{"formula": "FeSb₃", "sg": "Im3̄, No. 204", "xc": "r²SCAN", "frequency shift per unit pressure of the highest Gamma-point phonon [cm⁻¹ per GPa]": 7.23, "Grüneisen constant of the highest-wavenumber vibration at the Brillouin zone centre": 1.96, "pressure-induced shift rate of the highest-frequency Raman peak [cm⁻¹ per GPa]": 4.17, "minimum Grüneisen parameter of zone-center modes above 50 cm⁻¹": 0.44, "bulk modulus under hydrostatic pressure [GPa]": 71, "highest zone-centre vibrational wavenumber excluding the longitudinal-optical (LO) shift [cm-1]": 263}